Simulation summary

Task: estimate the r²SCAN+SOC result for IrCu2Al4 (space group Cmmm, No. 65) (P = 1.5 GPa).
Answer: density of states within about 0.2 eV of the Fermi energy 0.225 states/eV per atom

Task: estimate the DFT-HSE06 result for TaW3Se8 (space group P-6m2, No. 187).
Answer: computed energy band gap 0.00 eV

Q: What does DFT-r2SCAN give for ZrWV2C4 (space group C2/m, No. 12)?
A: The density of states within about 0.2 eV of the Fermi energy is 0.409 states/eV per atom, the shear modulus (VRH average) is 191.2 GPa, the Hill-averaged Young's modulus is 468.6 GPa, the Poisson's ratio ν_H in the Hill approximation is 0.225, the speed of sound (longitudinal, polycrystalline) is 7.928 km s⁻¹ and the isotropic aggregate V_S is 4.721 km s⁻¹.

Task: estimate the TM result for CuInHf2O6 (space group R3, No. 146).
Answer: electron effective mass 0.45 m₀

Task: estimate the DFT-PBEsol result for MnCu4ZnAlGa (space group P4/mmm, No. 123) (keeping the MnCu4ZnInGa lattice).
Answer: density of states within about 0.2 eV of the Fermi energy 0.364 states/eV per atom, spin polarization around the Fermi energy -20.51 % and largest on-site spin moment 3.447 Bohr magnetons

Q: What does EAM (force field) give for Ag5Al4 (space group Immm, No. 71) (remark: without LO-TO splitting)?
A: The highest Γ-point phonon frequency is 254 cm⁻¹.

Task: estimate the DFT-PBEsol result for Ta8Nb2Pd (space group C2/m, No. 12).
Answer: density of states within about 0.4 eV of the Fermi energy 0.952 states/eV per atom

Task: estimate the TASK result for Ag2SnS2Te (space group Cmc2_1, No. 36) (uniaxial [100] strain of +1%).
Answer: computed lowest direct bandgap 1.067 eV